Calculated properties

At the r2SCAN+U level, Na$_2$Cd$_3$Mo$_3$F$_{18}$ (space group C2, #5) shows a formation energy of -2.66 eV per atom. According to r2SCAN+U, RbTlMnF$_5$ (space group Pmmm, #47) has a formation energy of -2.70 eV per atom. According to r2SCAN+rVV10, CuGaI$_4$ (space group P$\bar{4}$2c, #112) has a formation energy of -0.44 eV per atom. At the r²SCAN level, B3O3N (space group R32) shows a formation energy of -2.12 eV per atom. At the r²SCAN level, V7Al3 (space group I4/m) shows a formation energy of -0.26 eV per atom. At the PBE level, Eu$_2$GdGaS$_5$ (space group P$\bar{1}$, #2) shows a formation energy of -1.73 eV per atom. At the r2SCAN+U level, Na$_3$Fe$_5$O$_9$ (space group P$\bar{1}$, #2) shows a formation energy of -1.72 eV per atom. At the HSE06 level, K3SbSe3 (space group R3m) shows a formation energy of -1.00 eV per atom.